Relaxed structures from a DFT study of these cases:
- interstitial I in TiSi (Pnma)
- a neutral Si vacancy in TiSi (Pnma)
- I trapped at a vacancy of Si in TiSi (Pnma)
- a neutral Ti vacancy in TiSi (Pnma)
- I trapped at a vacancy of Ti in TiSi (Pnma)
- I migration by the interstitial mechanism in TiSi (Pnma); at rest I takes a site of Si and pushes that atom out

They can include metastable forms, forms that only their symmetry keeps from distorting, and reference structures, such as a clean host or a free molecule. Many lattices were held, and may come from another functional. Learned potentials proposed many of the starting structures, and made any amorphous part.

A supercell (1 I, 48 Si and 48 Ti atoms), relaxed in r2SCAN:
97
Lattice="6.511 0 9.9845 6.511 0 -9.9845 6.511 10.8964 0" pbc="T T T"
Si 12.717 9.962 -8.21
Ti 10.916 8.172 -8.138
Ti 8.608 6.353 -6.851
Si 6.783 0.887 -6.764
Si 13.324 8.179 -6.772
Ti 8.534 2.734 -6.714
Si 10.048 4.538 -5.715
Ti 11.867 6.357 -5.669
Si 10.06 8.156 -5.735
Ti 5.373 2.73 -5.622
Ti 11.884 9.97 -5.633
Ti 7.655 4.549 -4.382
Ti 14.178 8.158 -4.389
Ti 7.62 0.91 -4.33
Si 9.476 6.354 -4.286
Si 9.525 9.954 -4.288
Si 15.97 9.993 -4.281
Si 9.472 2.723 -4.242
Si 12.718 6.343 -3.291
Si 6.218 6.368 -3.269
Si 6.242 2.767 -3.195
Si 12.755 9.932 -3.212
Ti 4.451 0.912 -3.129
Ti 10.911 0.902 -3.135
Ti 10.887 4.555 -3.137
Ti 10.931 8.124 -3.137
Ti 8.56 9.576 -1.956
Ti 8.634 6.369 -1.869
Ti 15.141 6.371 -1.896
Si 13.401 8.078 -1.863
Ti 15.128 9.985 -1.86
Si 6.793 0.897 -1.755
Ti 8.61 2.727 -1.844
Si 6.873 4.617 -1.828
Si 13.203 4.609 -1.796
Si 6.688 8.114 -1.792
Si 2.556 0.863 -1.595
Si 3.622 4.789 -0.828
Si 10.047 0.907 -0.724
Si 10.041 4.535 -0.72
Si 10.068 8.086 -0.699
Si 16.56 8.191 -0.731
Si 4.742 0.826 -0.574
Ti 11.861 2.737 -0.64
Ti 5.44 3.075 -0.58
Ti 5.4 6.397 -0.621
Ti 11.874 6.354 -0.642
Ti 12.049 9.585 -0.587
Ti 18.375 9.981 -0.644
Ti 1.074 0.797 0.595
Ti 7.61 0.9 0.641
Ti 7.66 4.559 0.633
Ti 14.077 4.662 0.606
Ti 14.178 8.141 0.621
Ti 7.668 8.17 0.616
Si 9.536 10.014 0.59
Si 9.461 2.715 0.727
Si 9.475 6.337 0.737
Si 15.985 6.395 0.731
Si 15.974 9.991 0.719
I 2.907 2.736 0.795
Si 6.242 2.741 1.825
Si 12.708 2.716 1.776
Ti 10.901 4.538 1.848
Si 6.27 6.383 1.779
Si 12.699 6.387 1.789
Si 12.792 9.949 1.821
Ti 4.465 0.805 1.913
Ti 10.895 0.895 1.861
Ti 4.454 4.652 1.89
Ti 10.899 8.181 1.863
Ti 8.631 2.725 3.145
Ti 8.629 6.37 3.134
Ti 8.639 9.982 3.079
Ti 15.151 9.979 3.148
Si 6.821 4.556 3.233
Si 13.279 4.557 3.202
Si 13.322 8.164 3.244
Si 6.827 0.903 3.267
Si 10.058 4.545 4.248
Si 3.528 0.911 4.28
Si 10.065 0.907 4.292
Ti 11.859 6.365 4.334
Si 10.047 8.183 4.259
Ti 5.363 2.73 4.362
Ti 11.87 9.988 4.352
Ti 7.655 4.546 5.626
Ti 14.163 8.165 5.622
Ti 7.708 0.902 5.714
Si 9.509 2.753 5.715
Si 9.482 6.359 5.685
Si 12.709 9.959 6.749
Si 6.207 2.749 6.764
Ti 10.95 4.575 6.805
Ti 10.883 8.169 6.829
Ti 8.573 3.109 8.096
Si 6.749 0.902 8.193

A supercell (1 I, 48 Si and 48 Ti atoms), relaxed in r2SCAN:
97
Lattice="6.511 0 9.9845 6.511 0 -9.9845 6.511 10.8964 0" pbc="T T T"
Si 12.707 9.953 -8.181
Ti 10.925 8.131 -8.124
Ti 8.609 6.367 -6.846
Si 13.3 8.158 -6.753
Si 6.757 0.888 -6.747
Ti 8.503 2.716 -6.641
Si 10.044 4.537 -5.705
Si 10.049 8.168 -5.719
Ti 5.354 2.734 -5.617
Ti 11.868 6.348 -5.639
Ti 11.868 9.975 -5.618
Ti 7.654 4.554 -4.362
Ti 14.166 8.166 -4.362
Ti 7.64 0.911 -4.322
Si 9.482 6.355 -4.274
Si 9.491 9.985 -4.28
Si 9.476 2.747 -4.187
Si 15.973 9.971 -4.215
Ti 4.436 0.909 -3.188
Si 6.233 2.747 -3.205
Si 6.236 6.376 -3.24
Si 12.735 6.351 -3.244
Si 12.739 9.968 -3.209
Ti 10.928 0.907 -3.11
Ti 10.93 4.554 -3.13
Ti 10.915 8.156 -3.137
Ti 8.627 6.34 -1.876
Ti 15.121 6.424 -1.901
Ti 8.61 9.945 -1.886
Si 6.786 0.912 -1.764
Ti 8.636 2.713 -1.815
Si 6.847 4.592 -1.802
Si 13.327 4.551 -1.796
Si 13.35 8.139 -1.813
Si 6.803 8.172 -1.798
Ti 15.15 10.007 -1.824
Si 3.523 4.758 -0.878
Si 3.599 0.732 -0.846
Si 10.137 0.911 -0.712
Ti 5.284 3.038 -0.697
Si 10.074 4.551 -0.731
Si 9.98 8.091 -0.737
Si 16.589 8.181 -0.739
Ti 11.842 9.693 -0.672
Ti 11.917 2.745 -0.634
Ti 5.395 6.397 -0.635
Ti 11.883 6.36 -0.646
Ti 18.429 9.974 -0.636
Si 5.621 0.939 0.312
Ti 1.073 0.802 0.63
Ti 7.671 4.538 0.641
Ti 14.065 4.666 0.626
Ti 7.618 8.147 0.63
Ti 14.179 8.178 0.631
Ti 7.928 0.906 0.651
Si 9.565 2.767 0.725
Si 9.462 6.34 0.728
Si 15.973 6.388 0.717
Si 9.394 9.902 0.696
Si 16.074 9.944 0.722
I 2.854 2.771 0.887
Si 6.21 2.726 1.802
Si 12.701 2.729 1.8
Si 6.264 6.356 1.784
Si 12.705 6.408 1.793
Si 12.752 9.978 1.784
Ti 10.915 0.898 1.868
Ti 10.917 4.581 1.862
Ti 4.444 4.659 1.888
Ti 10.88 8.178 1.856
Ti 4.142 0.668 2.094
Ti 8.618 2.717 3.109
Ti 8.625 6.369 3.139
Ti 15.134 9.993 3.115
Si 6.799 0.903 3.247
Si 6.813 4.55 3.239
Si 13.275 4.572 3.22
Si 13.312 8.179 3.24
Ti 8.585 9.971 3.169
Si 10.051 0.909 4.267
Ti 5.348 2.71 4.349
Si 10.044 4.543 4.257
Si 10.045 8.182 4.277
Ti 11.86 10.005 4.347
Si 3.482 0.911 4.419
Ti 11.862 6.374 4.353
Ti 7.67 0.903 5.644
Ti 7.67 4.545 5.639
Ti 14.178 8.178 5.632
Si 9.485 2.728 5.716
Si 9.48 6.366 5.699
Si 6.239 2.726 6.764
Ti 10.945 4.564 6.788
Ti 10.924 8.171 6.843
Si 12.733 9.989 6.754
Si 6.816 0.905 8.199
Ti 8.656 2.719 8.156

A supercell (1 I, 48 Si and 48 Ti atoms), relaxed in r2SCAN:
97
Lattice="6.511 0 9.9845 6.511 0 -9.9845 6.511 10.8964 0" pbc="T T T"
Si 12.688 9.949 -8.175
Ti 10.899 8.142 -8.113
Si 6.756 0.885 -6.753
Ti 8.598 6.366 -6.847
Ti 8.496 2.725 -6.673
Si 13.306 8.18 -6.734
Si 10.057 4.557 -5.738
Si 10.043 8.163 -5.711
Ti 5.343 2.725 -5.623
Ti 11.873 6.364 -5.624
Ti 11.856 9.98 -5.623
Ti 7.67 0.927 -4.332
Si 9.551 2.725 -4.333
Ti 7.67 4.522 -4.331
Si 9.48 6.353 -4.266
Ti 14.174 8.178 -4.349
Si 9.476 9.983 -4.277
Si 15.991 9.992 -4.266
Ti 4.426 0.906 -3.174
Ti 10.936 0.893 -3.15
Si 6.228 2.725 -3.22
Ti 10.936 4.556 -3.15
Si 6.231 6.365 -3.232
Si 12.736 6.372 -3.228
Si 12.742 9.98 -3.232
Ti 10.916 8.171 -3.149
Ti 8.879 2.725 -2.003
Ti 8.639 6.355 -1.854
Ti 15.103 6.423 -1.885
Ti 8.591 9.922 -1.885
Ti 15.149 9.991 -1.854
Si 6.795 0.904 -1.778
Si 6.795 4.545 -1.778
Si 13.304 4.553 -1.795
Si 6.796 8.154 -1.788
Si 13.307 8.191 -1.788
Si 3.528 0.716 -0.856
Si 3.529 4.733 -0.855
Si 10.117 0.86 -0.715
Si 10.117 4.589 -0.715
Si 10.07 8.175 -0.744
Si 16.581 8.17 -0.744
Ti 4.996 2.724 -0.633
Ti 11.887 2.725 -0.633
Ti 5.381 6.402 -0.626
Ti 11.911 6.385 -0.64
Ti 11.892 9.944 -0.627
Ti 18.422 9.961 -0.64
Si 7.299 2.725 -0.303
Ti 1.024 0.773 0.625
Ti 14.046 4.676 0.626
Ti 7.65 8.174 0.638
Ti 14.161 8.172 0.638
Ti 7.722 0.64 0.698
Si 9.502 2.724 0.717
Ti 7.723 4.809 0.698
Si 9.559 6.426 0.721
Si 15.965 6.38 0.72
Si 16.07 9.919 0.721
Si 9.455 9.966 0.72
I 2.774 2.724 0.874
Si 6.216 2.724 1.791
Si 12.674 2.725 1.797
Si 6.206 6.414 1.811
Si 12.687 6.396 1.81
Si 12.716 9.931 1.811
Ti 4.425 0.82 1.862
Ti 10.891 0.892 1.862
Ti 4.425 4.629 1.862
Ti 10.891 4.556 1.862
Ti 10.898 8.203 1.872
Ti 8.605 2.725 3.123
Ti 8.623 6.378 3.127
Ti 8.599 9.979 3.137
Ti 15.133 9.967 3.127
Si 6.806 0.883 3.222
Si 6.806 4.567 3.222
Si 13.267 4.564 3.232
Si 13.306 8.165 3.251
Si 3.546 0.892 4.247
Si 10.032 0.907 4.264
Ti 5.379 2.725 4.34
Si 10.032 4.542 4.264
Si 10.043 8.182 4.274
Ti 11.856 6.366 4.362
Ti 11.872 9.981 4.361
Ti 7.657 0.901 5.634
Ti 7.657 4.548 5.634
Ti 14.174 8.167 5.636
Si 9.471 2.725 5.713
Si 9.476 6.362 5.708
Si 6.234 2.725 6.761
Ti 10.937 4.543 6.811
Ti 10.916 8.174 6.836
Si 12.736 9.973 6.757
Ti 8.617 2.725 8.139
Si 6.794 0.896 8.189

A supercell (1 I, 48 Si and 48 Ti atoms), relaxed in r2SCAN:
97
Lattice="6.511 0 9.9845 6.511 0 -9.9845 6.511 10.8964 0" pbc="T T T"
Si 12.737 9.972 -8.201
Ti 10.922 8.141 -8.122
Si 6.786 0.908 -6.764
Ti 8.583 2.745 -6.826
Ti 8.61 6.381 -6.85
Si 13.299 8.138 -6.777
Si 10.008 4.559 -5.715
Si 10.095 8.135 -5.695
Ti 5.394 2.751 -5.63
Ti 11.877 6.32 -5.638
Ti 11.905 9.961 -5.63
Ti 7.644 4.561 -4.369
Ti 14.156 8.151 -4.369
Ti 7.638 0.908 -4.348
Si 9.477 6.351 -4.262
Si 9.553 9.954 -4.261
Si 9.449 2.748 -4.235
Si 15.96 9.965 -4.235
Si 6.239 2.743 -3.228
Ti 10.921 4.543 -3.15
Si 12.744 6.34 -3.236
Si 6.232 6.372 -3.236
Si 12.749 9.969 -3.228
Ti 4.437 0.908 -3.112
Ti 10.911 0.908 -3.13
Ti 10.926 8.142 -3.115
Ti 8.614 6.331 -1.876
Ti 15.125 6.381 -1.875
Ti 8.617 9.969 -1.856
Si 6.791 0.908 -1.778
Ti 8.643 2.706 -1.83
Si 6.838 4.569 -1.799
Si 13.31 4.552 -1.788
Si 13.349 8.143 -1.799
Si 6.8 8.161 -1.788
Ti 15.155 10.007 -1.83
Ti 5.24 2.965 -0.776
Ti 11.751 9.747 -0.776
Si 3.477 0.908 -0.721
Si 10.149 0.908 -0.726
Si 3.444 4.622 -0.724
Si 10.075 4.553 -0.749
Ti 5.358 6.35 -0.651
Ti 11.869 6.362 -0.652
Si 9.955 8.091 -0.724
Si 16.585 8.159 -0.748
Ti 11.912 2.757 -0.636
Ti 18.423 9.955 -0.636
Si 5.672 0.908 0.361
Ti 1.122 0.908 0.647
Ti 7.957 0.908 0.632
Ti 7.669 4.527 0.63
Ti 14.121 4.59 0.637
Ti 7.61 8.122 0.637
Ti 14.18 8.185 0.63
Si 2.873 2.79 0.706
Si 9.581 2.771 0.7
Si 9.451 6.322 0.723
Si 15.963 6.391 0.723
Si 9.384 9.922 0.705
Si 16.092 9.942 0.7
Si 6.107 2.793 1.663
Si 12.618 9.919 1.663
Si 12.737 2.741 1.783
Si 6.211 6.321 1.768
Si 12.722 6.391 1.768
Ti 10.927 0.908 1.868
Ti 4.339 4.574 1.853
Ti 10.922 4.572 1.863
Ti 10.85 8.139 1.853
Ti 4.032 0.908 1.99
Ti 8.743 2.822 3.099
Ti 8.611 6.331 3.134
Ti 15.254 9.891 3.099
Si 6.797 4.52 3.215
Si 13.298 4.574 3.207
Si 13.308 8.192 3.215
Ti 8.584 9.967 3.159
I 6.977 0.908 3.564
Si 10.142 0.908 4.304
Ti 5.274 2.78 4.347
Si 10.095 4.577 4.29
Ti 11.877 6.392 4.346
Si 10.008 8.153 4.269
Ti 11.785 9.933 4.346
Si 3.469 0.908 4.373
Ti 7.68 4.538 5.633
Ti 14.191 8.174 5.633
Si 9.553 2.758 5.724
Si 9.477 6.361 5.722
Ti 7.853 0.908 5.893
Si 6.231 2.724 6.766
Ti 10.921 8.169 6.834
Si 12.741 9.989 6.766
Ti 10.925 4.57 6.87
Ti 8.618 2.744 8.129
Si 6.789 0.908 8.256

A supercell (1 I, 48 Si and 48 Ti atoms), relaxed in r2SCAN:
97
Lattice="6.511 0 9.9845 6.511 0 -9.9845 6.511 10.8964 0" pbc="T T T"
Si 12.719 9.959 -8.194
Ti 10.919 8.159 -8.133
Si 6.768 0.886 -6.762
Ti 8.605 6.366 -6.847
Ti 8.504 2.731 -6.662
Si 13.316 8.175 -6.749
Si 10.044 4.555 -5.702
Si 10.051 8.165 -5.73
Ti 5.356 2.719 -5.599
Ti 11.874 6.359 -5.643
Ti 11.871 9.983 -5.606
Ti 7.673 0.91 -4.355
Ti 7.671 4.567 -4.351
Ti 14.191 8.144 -4.359
Si 9.477 6.38 -4.268
Si 9.471 9.988 -4.296
Si 15.996 9.984 -4.276
Si 9.499 2.735 -4.233
Ti 4.701 0.89 -3.197
Si 6.312 2.765 -3.206
Si 6.221 6.347 -3.229
Si 12.72 6.376 -3.242
Si 12.834 9.934 -3.219
Ti 10.912 0.902 -3.123
Ti 10.889 4.579 -3.127
Ti 10.932 8.177 -3.141
Si 2.391 0.927 -2.797
Ti 15.126 6.372 -1.869
Ti 15.173 9.972 -1.857
Si 6.877 0.901 -1.774
Ti 8.65 2.744 -1.839
Si 6.808 4.554 -1.758
Si 13.231 4.603 -1.788
Ti 8.619 6.365 -1.849
Si 6.723 8.123 -1.791
Si 13.336 8.151 -1.776
Ti 8.58 9.697 -1.837
Si 3.617 0.749 -0.843
Si 3.686 4.72 -0.834
Si 10.071 0.908 -0.715
Ti 5.361 2.701 -0.651
Si 10.061 4.548 -0.708
Si 10.113 8.12 -0.702
Si 16.578 8.178 -0.719
Ti 11.941 9.948 -0.654
Ti 11.884 2.733 -0.632
Ti 5.414 6.397 -0.604
Ti 11.89 6.366 -0.621
Ti 18.399 9.984 -0.638
Ti 1.085 0.805 0.621
Ti 7.668 0.902 0.631
Ti 7.668 4.553 0.646
Ti 14.071 4.658 0.621
Ti 7.662 8.168 0.623
Ti 14.181 8.153 0.636
Si 9.484 2.725 0.731
Si 9.484 6.353 0.735
Si 15.993 6.37 0.723
Si 9.477 9.955 0.706
Si 15.995 9.982 0.723
I 2.884 2.754 0.889
Si 6.222 2.745 1.746
Si 12.761 9.948 1.742
Ti 10.909 0.893 1.848
Si 12.704 2.723 1.794
Si 6.273 6.38 1.79
Si 12.703 6.391 1.802
Ti 4.44 0.811 1.859
Ti 10.906 4.55 1.855
Ti 4.463 4.656 1.897
Ti 10.908 8.181 1.867
Si 6.756 0.902 3.103
Ti 8.602 2.706 3.141
Ti 8.624 6.364 3.139
Ti 8.613 9.984 3.132
Ti 15.122 9.998 3.143
Si 6.812 4.547 3.226
Si 13.272 4.564 3.227
Si 13.311 8.177 3.231
Si 10.05 0.905 4.24
Si 10.048 4.545 4.248
Si 3.535 0.912 4.271
Ti 5.348 2.736 4.326
Si 10.044 8.168 4.271
Ti 11.854 9.984 4.32
Ti 11.865 6.368 4.358
Ti 7.382 0.889 5.449
Ti 7.644 4.549 5.637
Ti 14.15 8.172 5.63
Si 9.469 2.723 5.697
Si 9.48 6.339 5.705
Si 6.165 2.774 6.767
Ti 10.956 4.54 6.787
Ti 10.885 8.148 6.841
Si 12.666 9.937 6.759
Si 6.763 0.909 8.199
Ti 8.608 3.024 8.217

A supercell (1 I, 48 Si and 48 Ti atoms), relaxed in r2SCAN:
97
Lattice="6.511 0 9.9845 6.511 0 -9.9845 6.511 10.8964 0" pbc="T T T"
Si 12.736 9.969 -8.213
Ti 10.924 8.178 -8.131
Si 6.791 0.894 -6.786
Ti 8.612 6.365 -6.849
Si 13.32 8.177 -6.764
Ti 8.547 2.73 -6.729
Si 10.041 4.547 -5.715
Ti 11.863 6.36 -5.664
Si 10.06 8.169 -5.729
Ti 5.374 2.727 -5.628
Ti 11.887 9.983 -5.633
Ti 7.642 0.907 -4.354
Ti 7.652 4.543 -4.361
Ti 14.179 8.166 -4.374
Si 9.471 2.727 -4.252
Si 9.468 6.367 -4.28
Si 9.499 9.967 -4.292
Si 15.982 9.99 -4.277
Si 12.701 6.382 -3.276
Ti 4.503 0.888 -3.187
Si 6.244 2.734 -3.201
Si 6.232 6.357 -3.237
Si 12.772 9.954 -3.212
Ti 10.904 0.908 -3.15
Ti 10.868 4.571 -3.14
Ti 10.917 8.16 -3.133
Si 2.286 1.042 -2.147
Ti 8.618 6.369 -1.856
Ti 15.129 6.384 -1.878
Ti 8.633 9.664 -1.864
Ti 15.144 9.982 -1.859
Si 6.816 0.891 -1.757
Ti 8.618 2.729 -1.848
Si 6.812 4.561 -1.779
Si 13.165 4.647 -1.798
Si 6.738 8.139 -1.798
Si 13.361 8.123 -1.824
Si 3.721 4.795 -0.82
Si 3.951 0.612 -0.708
Si 10.054 0.91 -0.728
Si 10.032 4.547 -0.72
Si 10.113 8.084 -0.685
Si 16.561 8.186 -0.727
Ti 5.372 2.774 -0.618
Ti 11.849 2.77 -0.64
Ti 5.436 6.43 -0.607
Ti 11.878 6.372 -0.616
Ti 12.036 9.771 -0.587
Ti 18.37 9.948 -0.635
Ti 1.128 0.769 0.529
Ti 7.652 4.538 0.64
Ti 14.07 4.7 0.599
Ti 7.664 8.157 0.619
Ti 14.176 8.159 0.633
Ti 7.661 0.896 0.65
Si 9.471 2.722 0.725
Si 9.473 6.333 0.746
Si 16 6.397 0.734
Si 9.507 9.903 0.728
Si 15.989 9.989 0.721
I 2.875 2.769 0.758
Si 6.221 2.724 1.782
Si 12.735 2.717 1.755
Ti 10.912 4.538 1.849
Si 6.268 6.376 1.79
Si 12.711 6.39 1.808
Si 12.776 9.964 1.808
Ti 4.444 0.82 1.857
Ti 10.909 0.901 1.852
Ti 4.457 4.641 1.885
Ti 10.923 8.157 1.883
Ti 8.619 2.726 3.136
Ti 8.622 6.365 3.142
Ti 8.622 9.981 3.127
Ti 15.143 9.989 3.142
Si 6.803 0.908 3.223
Si 6.808 4.546 3.221
Si 13.291 4.555 3.208
Si 13.324 8.174 3.247
Si 10.061 4.549 4.24
Si 3.536 0.91 4.263
Si 10.06 0.911 4.264
Ti 5.354 2.734 4.345
Si 10.051 8.175 4.272
Ti 11.867 9.988 4.345
Ti 11.872 6.365 4.354
Ti 7.62 0.907 5.623
Ti 7.639 4.57 5.623
Ti 14.167 8.172 5.634
Si 9.492 2.757 5.693
Si 9.479 6.358 5.697
Si 12.694 9.948 6.748
Si 6.183 2.783 6.76
Ti 10.955 4.566 6.788
Ti 10.893 8.159 6.84
Ti 8.597 3.271 8.099
Si 6.592 0.899 8.214

A supercell (1 I, 47 Si and 48 Ti atoms), relaxed in r2SCAN:
96
Lattice="6.511 0 9.9845 6.511 0 -9.9845 6.511 10.8964 0" pbc="T T T"
Si 12.72 9.981 -8.22
Ti 10.904 8.162 -8.128
Ti 8.564 2.819 -6.876
Si 6.787 0.909 -6.779
Ti 8.626 6.338 -6.848
Si 13.27 8.151 -6.774
Si 10.055 4.546 -5.7
Si 10.055 8.167 -5.712
Ti 5.366 2.73 -5.636
Ti 11.876 6.345 -5.627
Ti 11.876 9.984 -5.636
Ti 7.68 0.91 -4.365
Ti 7.622 4.589 -4.365
Ti 14.133 8.124 -4.365
Si 9.475 6.37 -4.262
Si 9.48 9.989 -4.273
Si 9.397 2.863 -4.131
Si 15.907 9.851 -4.132
Ti 4.409 0.909 -3.153
Ti 10.887 0.908 -3.151
Si 6.231 2.73 -3.224
Si 12.732 6.349 -3.208
Si 6.221 6.365 -3.208
Si 12.743 9.984 -3.225
Ti 10.918 4.569 -3.118
Ti 10.912 8.176 -3.138
Ti 15.129 6.35 -1.851
Ti 8.618 6.364 -1.851
Ti 8.615 9.983 -1.867
Si 6.792 0.909 -1.783
Ti 8.592 2.732 -1.795
Si 13.311 4.541 -1.763
Si 6.789 4.551 -1.774
Si 6.799 8.173 -1.763
Si 13.3 8.163 -1.774
Ti 15.103 9.982 -1.795
Si 3.53 0.909 -0.768
Si 10.056 0.909 -0.721
Si 3.543 4.538 -0.728
Si 10.053 4.547 -0.716
Si 10.054 8.175 -0.728
Si 16.564 8.166 -0.716
Ti 5.368 2.724 -0.647
Ti 11.871 2.729 -0.645
Ti 5.361 6.356 -0.641
Ti 11.872 6.357 -0.641
Ti 11.878 9.991 -0.647
Ti 18.381 9.985 -0.645
Ti 1.141 0.908 0.636
Ti 7.667 0.909 0.628
Ti 14.167 4.538 0.643
Ti 7.665 4.554 0.63
Ti 7.656 8.176 0.644
Ti 14.177 8.16 0.63
Si 2.971 2.723 0.712
Si 9.485 2.729 0.733
Si 15.994 6.347 0.723
Si 9.483 6.367 0.724
Si 9.482 9.99 0.712
Si 15.996 9.985 0.732
Ti 4.51 0.908 1.675
Si 6.259 2.747 1.766
Si 12.72 2.732 1.764
Si 6.218 6.357 1.757
Si 12.729 6.356 1.757
Si 12.77 9.966 1.766
Ti 10.912 0.909 1.86
Ti 4.409 4.543 1.859
Ti 10.904 4.551 1.857
Ti 10.921 8.17 1.859
Ti 8.635 2.737 3.135
Ti 8.626 6.375 3.137
Ti 8.564 9.895 3.108
Ti 15.146 9.976 3.135
Si 6.842 0.908 3.199
Si 6.833 4.573 3.197
Si 13.27 4.562 3.211
Si 13.343 8.14 3.197
I 3.632 0.909 4.119
Si 10.054 0.909 4.266
Si 10.055 4.547 4.272
Si 10.055 8.168 4.285
Ti 5.457 2.826 4.361
Ti 11.876 6.369 4.357
Ti 11.968 9.887 4.361
Ti 7.654 0.909 5.627
Ti 7.65 4.536 5.63
Ti 14.161 8.178 5.63
Si 9.48 2.725 5.712
Si 9.475 6.343 5.722
Si 6.221 2.726 6.777
Ti 10.911 4.538 6.847
Si 12.733 9.988 6.777
Ti 10.918 8.146 6.866
Ti 8.615 2.731 8.117
Si 6.792 0.909 8.21

A supercell (1 I, 48 Si and 47 Ti atoms), relaxed in r2SCAN:
96
Lattice="6.511 0 9.9845 6.511 0 -9.9845 6.511 10.8964 0" pbc="T T T"
Ti 10.893 8.145 -8.115
Si 12.704 9.924 -8.14
Ti 8.595 2.759 -6.851
Ti 8.621 6.359 -6.853
Si 6.765 0.907 -6.747
Si 13.29 8.137 -6.731
Si 10.039 4.547 -5.724
Si 10.052 8.17 -5.707
Ti 5.351 2.733 -5.599
Ti 11.868 6.338 -5.622
Ti 11.861 9.979 -5.599
Ti 7.646 0.907 -4.352
Si 9.463 2.732 -4.297
Ti 7.654 4.549 -4.345
Si 9.478 6.359 -4.269
Ti 14.165 8.163 -4.344
Si 9.465 9.988 -4.26
Si 15.974 9.98 -4.297
Ti 10.858 0.908 -3.186
Si 6.232 2.728 -3.211
Si 6.221 6.359 -3.211
Si 12.732 6.353 -3.211
Si 12.743 9.984 -3.211
Ti 4.407 0.908 -3.134
Ti 10.886 4.562 -3.131
Ti 10.915 8.175 -3.13
Ti 8.635 2.737 -1.871
Ti 15.136 6.344 -1.858
Ti 8.624 6.367 -1.857
Ti 15.145 9.975 -1.871
Si 6.821 0.908 -1.778
Si 13.315 4.536 -1.76
Si 6.811 4.553 -1.776
Si 6.804 8.176 -1.76
Si 13.322 8.159 -1.776
Ti 8.597 10.026 -1.84
Si 3.678 0.908 -0.721
Si 10.033 0.907 -0.732
Ti 11.88 2.708 -0.662
Si 3.545 4.535 -0.719
Si 10.055 4.546 -0.715
Si 10.055 8.177 -0.719
Si 16.565 8.165 -0.716
Ti 18.39 10.002 -0.661
Ti 5.413 2.75 -0.645
Ti 5.373 6.361 -0.636
Ti 11.883 6.351 -0.637
Ti 11.924 9.961 -0.645
I 0.798 0.904 0.125
Ti 7.66 0.907 0.63
Ti 7.664 4.553 0.634
Ti 14.175 8.159 0.635
Si 3.01 2.744 0.737
Si 9.479 2.731 0.718
Ti 14.181 4.572 0.669
Si 9.491 6.359 0.72
Si 16.001 6.353 0.72
Ti 7.67 8.139 0.669
Si 9.522 9.967 0.737
Si 15.99 9.98 0.718
Ti 4.435 0.908 1.843
Si 6.241 2.735 1.753
Si 12.705 2.787 1.843
Si 6.223 6.351 1.778
Si 12.734 6.36 1.777
Si 12.752 9.977 1.753
Ti 10.86 0.908 1.887
Ti 4.421 4.56 1.857
Ti 10.894 4.566 1.869
Ti 10.932 8.152 1.857
Ti 8.627 2.722 3.131
Ti 8.621 6.351 3.132
Ti 8.595 9.953 3.133
Ti 15.138 9.99 3.131
Si 6.792 0.908 3.176
Si 6.804 4.537 3.215
Si 13.315 8.175 3.215
Si 13.29 4.575 3.254
Si 3.505 0.908 4.222
Si 10.058 0.907 4.282
Ti 5.337 2.723 4.293
Si 10.052 4.542 4.277
Si 10.038 8.165 4.261
Ti 11.848 9.989 4.294
Ti 11.868 6.374 4.362
Ti 7.641 0.908 5.538
Ti 7.662 4.563 5.622
Ti 14.173 8.149 5.623
Si 9.465 2.724 5.724
Si 9.479 6.353 5.715
Si 6.179 2.818 6.666
Si 12.691 9.896 6.668
Ti 10.915 4.537 6.854
Ti 10.887 8.15 6.853
Si 6.646 0.91 7.772
Ti 8.597 2.688 8.143

A supercell (1 I, 48 Si and 47 Ti atoms), relaxed in r2SCAN:
96
Lattice="6.511 0 9.9845 6.511 0 -9.9845 6.511 10.8964 0" pbc="T T T"
Si 12.718 9.972 -8.228
Ti 10.888 8.15 -8.124
Ti 8.602 2.768 -6.833
Ti 8.615 6.351 -6.85
Si 13.285 8.16 -6.774
Si 6.689 0.908 -6.702
Si 10.062 4.547 -5.713
Si 10.044 8.159 -5.717
Ti 5.355 2.756 -5.619
Ti 11.877 6.351 -5.628
Ti 11.866 9.956 -5.619
Ti 7.654 4.548 -4.361
Ti 14.165 8.165 -4.361
Ti 7.659 0.908 -4.349
Si 9.482 2.727 -4.264
Si 9.479 6.352 -4.267
Si 9.483 9.986 -4.281
Si 15.993 9.986 -4.264
Ti 4.411 0.908 -3.156
Si 6.234 2.729 -3.216
Si 12.739 6.347 -3.224
Si 6.228 6.365 -3.224
Ti 10.928 8.166 -3.155
Si 12.745 9.983 -3.216
Ti 10.893 0.908 -3.138
Ti 10.923 4.529 -3.132
Ti 8.62 2.729 -1.856
Ti 15.126 6.344 -1.866
Ti 8.615 6.369 -1.866
Ti 8.687 9.947 -1.886
Ti 15.131 9.984 -1.856
Si 6.806 0.908 -1.776
Si 13.316 4.526 -1.788
Si 6.805 4.555 -1.784
Si 6.805 8.186 -1.788
Si 13.316 8.157 -1.784
Si 3.582 4.587 -0.751
Si 10.091 8.126 -0.751
Si 3.683 0.908 -0.747
Si 10.049 0.908 -0.728
Ti 11.801 2.805 -0.654
Si 10.013 4.566 -0.726
Si 16.524 8.147 -0.726
Ti 18.312 9.908 -0.655
Ti 5.409 2.754 -0.628
Ti 11.89 6.329 -0.646
Ti 5.38 6.384 -0.646
Ti 11.92 9.958 -0.628
Ti 7.651 0.908 0.638
Ti 7.647 4.553 0.639
Ti 14.173 4.604 0.635
Ti 7.661 8.109 0.635
Ti 14.158 8.16 0.639
Si 9.469 2.734 0.721
Si 3.005 2.799 0.667
Si 9.486 6.356 0.726
Si 15.997 6.357 0.725
Si 9.516 9.914 0.668
Si 15.981 9.979 0.722
Si 1.84 0.908 1.546
Si 6.239 2.731 1.786
Si 12.719 2.741 1.756
Si 6.213 6.349 1.778
Si 12.724 6.364 1.778
Si 12.749 9.982 1.786
Ti 4.431 0.908 1.859
Ti 10.872 0.909 1.879
Ti 4.41 4.547 1.856
Ti 10.889 4.562 1.86
Ti 10.921 8.166 1.855
Ti 8.625 2.727 3.14
Ti 8.615 6.361 3.135
Ti 15.135 9.986 3.139
Si 6.802 0.908 3.224
Si 6.799 4.543 3.225
Si 13.285 4.553 3.211
Si 13.31 8.169 3.225
Ti 8.601 9.945 3.151
Si 3.555 0.908 4.282
Si 10.057 0.908 4.271
Si 10.045 4.553 4.268
Si 10.062 8.166 4.271
Ti 5.367 2.731 4.353
Ti 11.877 6.362 4.356
Ti 11.878 9.982 4.353
Ti 7.662 0.908 5.613
Ti 7.656 4.535 5.633
Ti 14.166 8.178 5.632
Si 9.483 2.727 5.703
Si 9.48 6.36 5.717
Si 6.246 2.669 6.801
Ti 10.928 4.546 6.829
Si 12.757 10.044 6.801
Ti 10.923 8.184 6.853
Ti 8.687 2.766 8.099
I 7.139 0.908 9.324
